tetragonal BeZnS2 in P-4m2, tetragonal by PBEsol => bulk modulus 88 GPa
orthorhombic Li6BiSb in Pmmn, orthorhombic, 2 + 2 superlattice by PBEsol => bulk modulus 32 GPa
triclinic LiAgIn2Se3S in P1, triclinic by HSE12s => bulk modulus 42 GPa
hexagonal KCuTe in P6_3/mmc, hexagonal by PET-OMAD-S (machine-learned potential) => bulk modulus 31 GPa
tetragonal CuAlSiSe4 in I-4, tetragonal by PBEsol => bulk modulus 48 GPa
monoclinic Cd3HgF8 in Pm, monoclinic by PBEsol => bulk modulus 72 GPa
Al3InPAsSb2 in Amm2 by PBEsol+D3(BJ)-ATM => bulk modulus 65 GPa
ScRhGa in P-6m2 by PET-MAD-S 1.6 (machine-learned potential) => bulk modulus 121 GPa
hexagonal Mg3Pd2AuGa3 in P-62m, hexagonal by PET-OMat-S (machine-learned potential) => bulk modulus 79 GPa
tetragonal CuAuGa2S4 in I-4, tetragonal by PBEsol => bulk modulus 84 GPa
trigonal RbNaZn2As2 in P-3m1, trigonal by PBEsol => bulk modulus 36 GPa
Cs2ThBr6 in P-3m1 by PET-OMat-S (machine-learned potential) => bulk modulus 7 GPa
tetragonal Cu2PS4 in I-42m, tetragonal by HSE06 (remark: doubtful: it relaxed to a cell whose proportions differ from the given one's by over 8%) => bulk modulus 46 GPa
TiRuPtCu in Pmmm by PBEsol => bulk modulus 236 GPa
IrIn6 in P4/mmm by PBEsol => bulk modulus 64 GPa
rhombohedral Sc3Bi2AgSe8 in R3m, rhombohedral by MACE-MPA-0 (machine-learned potential) => bulk modulus 43 GPa
tetragonal hafnium diantimonide in I4/mcm, tetragonal by MACE-MPA-0 (machine-learned potential) => bulk modulus 102 GPa
trigonal TaGeAs in P3_212, trigonal by HSE06 => bulk modulus 161 GPa
cubic AgPtSb in F-43m, cubic by LDA => bulk modulus 132 GPa
orthorhombic Rh6GaSn in Cmmm, orthorhombic by MACE-MPA-0 (machine-learned potential) => bulk modulus 231 GPa
orthorhombic IrGa in Pnma, orthorhombic by PBEsol => bulk modulus 216 GPa
rhombohedral Mg2Zn5O7 in R3m, rhombohedral by PET-MAD-S 1.6 (machine-learned potential) => bulk modulus 140 GPa
trigonal LiRhTe2 in P-3m1, trigonal by PBEsol => bulk modulus 55 GPa
YTi2Al4 in I4/mmm by PBEsol => bulk modulus 100 GPa
cinnabar mercuric telluride by PBEsol => bulk modulus 32 GPa; vs lab value: HgTe (F-43m): bulk modulus 47.59 GPa
rhombohedral Cd4HgSe2Te3 in R3m, rhombohedral by PBEsol => bulk modulus 45 GPa
tetragonal KAgH2F4 in I422, tetragonal by vdW-DF2 => bulk modulus 44 GPa
orthorhombic LiTiZnGa in Pmmm, orthorhombic by PBEsol => bulk modulus 86 GPa
Hg4S3Se in Pmm2 by PET-MAD-S 1.6 (machine-learned potential) => bulk modulus 52 GPa
orthorhombic Sr2YScAg4Zn2 in C222, orthorhombic by HSE06 => bulk modulus 46 GPa
tetragonal KBe4As3 in P4/mmm, tetragonal by PET-MAD-S 1.6 (machine-learned potential) => bulk modulus 48 GPa
orthorhombic Nb2VIr in Ama2, orthorhombic by PBEsol => bulk modulus 242 GPa